First-principles data

When a complex of a hydrogen interstitial defect and zirconium-site yttrium (H(i)–Y(Zr)) in m-O2Zr (charge -1, spin 1/2, about C1 symmetry, nucleus: Zr with 7 O at 2.05 to 2.29 Å, 5.7 Å from the atom with the most spin) is calculated with HSE06 hybrid DFT (remark: hardly checked against measurements for such a metal; this charge is never the stable one; much of the isotropic part may be the PAW potential's error; the isotropic part is numerically unsure by about 3 MHz; the orbital term is left out, and may be large; the isotropic part lacks core polarization), the ⁹¹Zr principal hyperfine coupling constant of smallest magnitude is -5.23 MHz, the intermediate-magnitude principal value of the ⁹¹Zr hyperfine tensor is -6.19 MHz and the zirconium-91 principal hyperfine coupling (largest in magnitude) is -6.60 MHz.

We ran HSE06 hybrid DFT on a complex of an oxygen vacancy defect and hafnium-site gallium (Vac(O)–Ga(Hf)) in ordered Hf0.5Zr0.5O2 (space group Pc) (polar orthorhombic phase, Hf and Zr in alternate (001) planes, charge -2, spin 1/2, on the O site with 2 Hf and 1 Zr at a mean 2.11 Å, about C1 symmetry, nucleus: Zr with 7 O at 2.04 to 2.25 Å, 3.52 Å from the atom with the most spin) (remark: hardly checked against measurements for such a metal; much of the isotropic part may be the PAW potential's error; the isotropic part is numerically unsure by about 3 MHz; the orbital term is left out, and may be large; the isotropic part lacks core polarization) and found that its ⁹¹Zr principal hyperfine coupling constant of smallest magnitude is -8.37 MHz, its intermediate-magnitude principal value of the ⁹¹Zr hyperfine tensor is -9.74 MHz and its zirconium-91 principal hyperfine coupling (largest in magnitude) is -11.4 MHz.